First-principles data

CeIr3 [R-3m] by r²SCAN (remark: the magnetic order is undecided) → maximum on-site magnetic moment 0.38 μB, saturation magnetisation μ_0M_s 0.01 T, abs((N_↑ − N_↓)/(N_↑ + N_↓)) at EF 1 %, lowest energy among non-FM spin configurations, referenced to FM 0.0 meV per magnetic atom
Fe5Co6Al [Immm] by r²SCAN → calculated band gap Eg 0.00 eV
La12Ag3MgGaGe3S28 [P3], spin polarization neglected by r²SCANh → calculated band gap Eg 2.71 eV
Nb2P4O15 [P21] by HSE06 → calculated band gap Eg 5.34 eV